Computed values

[r2SCAN meta-GGA] Cu2NiSn (space group P4/mmm, no. 123): quadrupole coupling size (Ni) = 18.3 MHz, highest NQR line (Ni) = 9.15 MHz, field gradient Vzz (Sn) = 4.32 ×10²¹ V/m², field gradient's asymmetry (Sn) = 0.00
[r2SCAN+rVV10] Cs2BeCl4 (space group Pnma, no. 62): mean Bader basin volume (Cs) = 37.0 Å³, mean Bader basin volume (Be) = 1.8 Å³, mean Bader basin volume (Cl) = 33.3 Å³
[r2SCAN meta-GGA] NbVFe (space group Amm2): resistivity times mean free path along worst axis = 37.0 ×10⁻¹⁶ Ω m²
[r2SCAN+rVV10] C12H12CoO6 (space group P21/c, no. 14): hole mass (along b) = 7.8 m_e, hole mass (at 4° from c) = 8.5 m_e